Calculated properties

antiperovskite Mg3AsN, neutral vacancy on the nitrogen sublattice / r2SCAN with the RPA's correction / formation energy of a neutral N vacancy including the random phase approximation correction 4.39 eV
ordered Hf0.25Ti0.75N [Pm-3m], neutral vacancy on the nitrogen sublattice / r2SCAN with the RPA's correction / formation energy of a neutral N vacancy including the random phase approximation correction 2.73 eV
Hf3N4 [Fd-3m], neutral vacancy on the nitrogen sublattice / r2SCAN with the RPA's correction / formation energy of a neutral N vacancy including the random phase approximation correction 3.71 eV
ordered LaW0.5Mo0.5N3 [R3], neutral vacancy on the nitrogen sublattice / r2SCAN with the RPA's correction / formation energy of a neutral N vacancy including the random phase approximation correction 1.24 eV
Sc3ZrN4 [Pm-3m], neutral vacancy on the nitrogen sublattice / r2SCAN with the RPA's correction / formation energy of a neutral N vacancy including the random phase approximation correction 4.21 eV
MgAl2N2 [R-3m], neutral vacancy on the nitrogen sublattice / r2SCAN with the RPA's correction / formation energy of a neutral N vacancy including the random phase approximation correction 4.55 eV